Calculated properties

r2SCAN+rVV10 gives a parallel bilayer of MgBr2 on HfSe2 with its upper layer shifted 5/12 of the cell's long diagonal from AbC CaB stacking (site labels read bottom to top with capitals for anions, layers strained to one common lattice, AbC AbC stacking at 1/3) (remark: not checked against measurements) a total energy relative to the AbC AbC-stacked bilayer of 8.11 meV per unit cell, a vertical distance between the nearest atomic planes of adjacent layers of 3.309 Å and an electrostatic potential jump from the vacuum below to the vacuum above of 104.8 mV.
rev-vdW-DF2 gives cyclo[C(CH₃)CH₂CH₂CHCH] on D0₂₃ ZrAl₃(110) with Al termination a minimum adsorbate–surface C–Al distance of 2.05 Å and a maximum C-C bond length within the adsorbate of 1.55 Å.